First-principles data

r²SCAN+U+rVV10 gives triclinic (NH4)2Co(H2P2O7)2·2H2O (P-1) an electron density-of-states effective mass of 16 m_0, an effective conduction band density of states (300 K) of 1.5e+21 per cm³, an energy distance to the next-lowest conduction band with the same spin orientation of 0.83 eV, an absolute energy difference between the majority- and minority-spin conduction band edges of 0.82 eV, a density-of-states mass md* for holes of 13 m_0 and an effective density of states in the valence band at 300 K of 1.2e+21 per cm³.

DFT (r2SCAN) predicts that orthorhombic VNiSi (Pnma) has a zz component of the V electric-field-gradient tensor in its principal axis system of -1.41 ×10²¹ V/m², a (Vxx − Vyy)/Vzz at the V site of 0.70, a magnitude of the V quadrupole coupling constant of 1.77 MHz, a V NQR frequency ν_NQR (highest line) of 0.359 MHz, a zz component of the Ni electric-field-gradient tensor in its principal axis system of 0.93 ×10²¹ V/m² and a (Vxx − Vyy)/Vzz at the Ni site of 0.57.

DFT (r2SCAN) predicts that VNiPt2 (I4/mmm) has a total DOS at the Fermi energy calculated with SOC of 0.80 per eV per atom and a SOC-corrected cohesive energy of 5.36 eV atom⁻¹.

r²SCAN+rVV10 predicts that monoclinic Rb3Bi2PuTe6 (C2/m) has a me* of 25.00 m_0.

r²SCAN+rVV10 predicts that rhombohedral LaYGeS (R3m) has an average volume of lanthanum atoms by Bader partitioning of 22.7 Å^3, an average volume of yttrium atoms by Bader partitioning of 16.3 Å^3, an average volume of germanium atoms by Bader partitioning of 34.1 Å^3 and an average volume of sulfur atoms by Bader partitioning of 29.8 Å^3.

r²SCAN+rVV10 predicts that tetragonal Mg2HgZnSe4 (I-42m) has a me* in the ab plane of 0.15 m_0 and a me* along c of 0.19 m_0.

DFT (r2SCAN) predicts that monoclinic MnAu3Zn4 (C2/m) has a minimum Mn–Zn interatomic distance of 2.68 Å and a minimum Au–Zn interatomic distance of 2.69 Å.

DFT (r2SCAN) gives tetragonal Mo4Cr5 (I4/mmm) a shortest Cr–Cr bond length of 2.62 Å and a minimum Mo–Cr interatomic distance of 2.62 Å.

DFT (r2SCAN) predicts that rhombohedral Pd2PtAu (R-3m) (remark: metallic, and in good metals electrons carry most of the heat) has a bulk modulus divided by modulus of rigidity of 3.88, a longitudinal sound velocity of 4.01 km/s, a shear sound velocity of 1.76 km/s, an average sound velocity of 1.98 km/s, a Debye temperature of 236 K and a minimum lattice contribution to the thermal conductivity of 0.67 W m-1 K-1.

DFT (r2SCAN) gives tetragonal Sr2Au4Ga3Sn (P-4m2) an interband ε2 at 0.5 eV of 54, an interband ε2 at 0.75 eV of 48, an interband ε2 at 1 eV of 31, an interband ε2 at 1.25 eV of 33, an interband ε2 at 1.5 eV of 28 and an interband ε2 at 2 eV of 16.

DFT (r2SCAN) predicts that orthorhombic CsMg(NH)(NH2) (Pnma) has a me* along c of 0.35 m_0, an electron effective mass along the b axis of 0.40 m_0 and an effective electron mass in the a direction of 0.43 m_0.

r²SCAN shifted to the HSE06 gap + spin-orbit coupling gives wurtzite zinc telluride a computed energy difference ΔE (absorption onset minus band gap) of 0.12 eV, a direct absorption onset at α = 10 μm⁻¹ of 3.30 eV, an α_direct at λ = 589 nm of 0.39 per μm and an ideal solar cell efficiency for a 0.5 μm thick absorber with direct absorption only of 17.7 %.

r²SCAN+U gives monoclinic Bi2FeGaO6 (P2_1/c) a zz component of the Bi electric-field-gradient tensor in its principal axis system of -14.3 ×10²¹ V/m², a (Vxx − Vyy)/Vzz at the Bi site of 0.01, a magnitude of the Bi quadrupole coupling constant of 146 MHz, a Bi NQR frequency ν_NQR (highest line) of 24.3 MHz, a zz component of the Fe electric-field-gradient tensor in its principal axis system of 0.54 ×10²¹ V/m² and a (Vxx − Vyy)/Vzz at the Fe site of 0.44.

r²SCAN+rVV10 predicts that TlCeHgSe3 (Cmcm) has a mean net atomic charge of Tl from Bader analysis of 0.62 e, a mean net atomic charge of Ce from Bader analysis of 1.79 e, a mean net atomic charge of Hg from Bader analysis of 0.21 e and a mean net atomic charge of Se from Bader analysis of -0.87 e.

DFT (r2SCAN) gives trigonal SrCaAu2As2 (P-3m1) a spectral reflectance R(λ) at 450 nm of 45 %, a spectral reflectance R(λ) at 550 nm of 46 %, a spectral reflectance R(λ) at 633 nm of 44 % and a spectral reflectance R(λ) at 650 nm of 43 %.

DFT (r2SCAN) gives cubic Ca12Zn6Al (Im-3) an elastic stiffness constant C11 of 48.4 GPa, an elastic stiffness constant C12 of 17.3 GPa and an elastic stiffness constant C44 of 15.9 GPa.

DFT (r2SCAN) predicts that triclinic Li2Mo3S4 (P1) has a conduction-band effective mass at 20° to the b direction of 1.1 m_0, an electron mass 21° off the a-axis of 1.1 m_0 and an electron m* at 22° relative to [111] of 1.8 m_0.

DFT (r2SCAN) predicts that orthorhombic Ca2Pd5Ga4 (Fmmm) has an interband ε2 at 0.5 eV of 90, an interband ε2 at 0.75 eV of 56, an interband ε2 at 1 eV of 43, an interband ε2 at 1.25 eV of 26, an interband ε2 at 1.5 eV of 18 and an interband ε2 at 2 eV of 12.

DFT (r2SCAN) gives Ca2Rh5Si4 (Fmmm) an average volume per atom of 17.0 Å3/atom.

r²SCAN+U predicts that monoclinic Ca3CmTi4O12 (Pm) has a mean net atomic charge of Ca from Bader analysis of 1.60 e, a mean net Bader charge per curium atom of 2.10 e, a mean net atomic charge of Ti from Bader analysis of 2.30 e and a mean net atomic charge of O from Bader analysis of -1.34 e.

DFT (r2SCAN) predicts that hexagonal YNi3Si2 (P6/mmm) has a total magnetic moment per atom of 0.13 Bohr magnetons per atom.

DFT (r2SCAN) gives hexagonal YAuGa (P6_3/mmc) a width of the energy range where the principal components of Re ε differ in sign of 0.00 eV and a mean imaginary part of the interband dielectric function from 800 to 2500 nm of 17.

r²SCAN+rVV10 gives trigonal KIn2AlCl6 (P-3m1) an average volume of potassium atoms by Bader partitioning of 21.2 Å^3, an average volume of indium atoms by Bader partitioning of 31.2 Å^3, an average volume of aluminum atoms by Bader partitioning of 4.2 Å^3 and an average volume of chlorine atoms by Bader partitioning of 29.8 Å^3.

hybrid DFT (HSE06) predicts that cubic antiperovskite Ca3SbN has a computed band gap of 1.10 eV.